Calculated properties

hydroxylated monoclinic HfO2(-111), with 2.3 terminal OH and 2.3 bridging OH per nm², O atom (in C12H27HfO3; bonded to C and Hf) of the adsorbed product of the step O-H* + Hf(OtBu)4 → O-Hf(OtBu)3* + tBuOH, coverage 0.76 per nm²
functional: r2SCAN ΔSCF on r2SCAN+rVV10 geometries
remark: not checked against measurements; the product may have lower forms
core-level O 1s binding-energy shift (relative to O bonded to C and Hf in gaseous Hf(OtBu)4): -0.05 eV

InGaZnO₄ (amorphous, low density, 4.75 g/cm³), O atom (bonded to 1 In and 2 Ga; 3.21 Å from the defect) at an O vacancy holding two H (charge 0; as two H on metals; the missing O was bonded to 1 In and 3 Zn; nearest metals Zn at 1.8 Å, In at 1.9 Å, Zn at 2.0 Å, Zn at 3.2 Å and Zn at 3.2 Å)
functional: LAK on r2SCAN geometries
remark: such values missed their lab check; a learned potential made the glass; includes a lasting rearrangement of the glass
¹⁷O quadrupolar coupling constant C_Q: 5.27 MHz

NiSi₂(111)/α-quartz SiO₂(0001) coincidence interface with Si and O terminations respectively, Al on a Si site, one solute atom per 0.88 nm², matched at 7:4 surface cells, rotated by 19.1°, SiO2 strained by 2.4% and 2.4%
functional: r2SCAN meta-GGA
remark: not checked against measurements; an idealized interface, with no sites tried inside the SiO2; the partner has distorted; the conductor would break within itself first; the bare oxygen-rich face may have a lower form
free-surface segregation energy from a substitutional site in bulk NiSi₂ (negative if bound), solute on the NiSi₂ fracture surface: 0.44 eV

the aqueous oxidation of the Si-Si bond of Si(OH)3-Si(SiH3)2GeH3 (a cluster model of SiGe) by H2O2, 3 further explicit waters, etchant at 1 mol/L, multistep oxidation
functional: LC-ωPBE-D3(BJ)/SMD//B3LYP-D4
remark: this method missed its lab check
free energy of the pre-reaction complex with respect to the isolated reactants at 25 °C: 15.7 kJ/mol
Gibbs energy of the addition intermediate at 25 °C measured from the isolated reactants: 75.8 kJ/mol
ΔG(TS2) vs. separated reactants (Si–O formation, Si–Si and O–O scission, H transfer, 25 °C): 128.6 kJ/mol
Gibbs free energy of the product complex relative to the separated reactants at 25 °C: -488.6 kJ/mol

otherwise bare Si₀.₅Ge₀.₅(001)-2×1 surface, biaxially strained by −2.0% to match the in-plane lattice of Si, reaction Al(CH3)2* → AlCH3* + CH3* (decomposition of an adsorbed fragment; the group's CH3 moves to a surface Si atom that is three or more bonds from its site, and its Al atom bonds to a surface Si atom that is two bonds from its site) at the two atoms of one dimer (Si-Al(CH3)2 and Si-CH3), 2.36 nm² cell
functional: r2SCAN+rVV10
remark: a state with two lone dangling bonds may have a lower, spin-polarized form; one random arrangement of the alloy; the initial surface has a lower form; the surface rearranged as it relaxed
ZPE(final state) − ZPE(initial state): 0.07 eV

aluminium nitride (AlN), Ca atom occupying an Al lattice site, charge 0, spin 1/2, about Cs symmetry
functional: r2SCAN on HSE06 geometries
summed spin population Σρ(Al): -0.01 electrons
summed spin population Σρ(Ca): 0.05 electrons
summed spin population Σρ(N): 0.96 electrons

the reaction Co(iPr-dad)2* → Co(CH3CH(CH3)NCHCNCH(CH3)CH3)(iPr-dad)* + H* on Co/Si-terminated CoSi(100) precovered with 2.6 CH3 per nm², 1.56 nm² cell, iPr-dad: 1,4-diisopropyl-1,4-diazabutadiene
functional: optB88-vdW//rev-vdW-DF2
remark: the same calculation in rev-vdW-DF2 missed its lab check on clean surfaces' barriers
transition-state energy relative to that on the clean surface, both referenced to the gas phase: 0.17 eV

gaseous BMeCl2, name: dichloro(methyl)borane
functional: binary-encounter-Bethe (BEB) theory on G0W0 levels//ωB97X-D3(BJ)
remark: not checked against measurements
total ionisation cross section σ_ion for 100 eV electrons: 11.1 Å²
total ionisation cross section σ_ion for 200 eV electrons: 8.59 Å²
total ionisation cross section σ_ion for 500 eV electrons: 4.93 Å²
total ionisation cross section σ_ion for 1000 eV electrons: 2.96 Å²